Calculated properties

Rb$_{2}$Cu$_{3}$O$_{4}$ (I4/mmm) by r2SCAN+U+rVV10 → volume 17 Å³/atom
Cs$_{3}$Y$_{2}$I$_{9}$ (P-3m1) by r²SCAN → shear modulus 6 GPa, Young's modulus 16 GPa
SrMg$_{6}$Al$_{6}$Ti$_{2}$O$_{20}$ (R-3) by r2SCAN+U → volume 10 Å³/atom
NaNdMnWO$_{6}$ (Pc) by HSE → energy of formation -2.5 eV/atom
TmCuO2 (Pnnm) by r²SCAN → depth of the self-trapped hole's level 1.67 eV, hole self-trapping energy 0.70 eV
Ca$_{4}$Ir$_{6}$O$_{19}$ (I23), (100) face by r²SCAN → work function 5.3 eV
CsNb5W4Si18N36 (Amm2) by r²SCAN (remark: the magnetic order is undecided) → largest atomic moment 0.20 μB, magnetisation 0.02 T, size of the spin polarisation at Fermi level 17 %, lead of parallel spins over the best other order 0.0 meV per magnetic atom
MgTi$_{6}$Ru$_{7}$ (R-3), (40-41) face by r²SCAN → surface energy 2.9 J/m2
Hf6Ga3Ge7Te2 (I-4m2) by r2SCAN+rVV10 → volume 19 Å³/atom
NaAg$_{3}$Ti$_{2}$O$_{6}$ (C2/m) by HSE → volume 13 Å³/atom
Cd$_{4}$Ti$_{8}$N$_{7}$ (P-3m1) by r²SCAN → net moment 0.0 μB/atom
Ti3N4 (Pm-3m), (211) surface by r²SCAN → surface energy 1.0 J/m2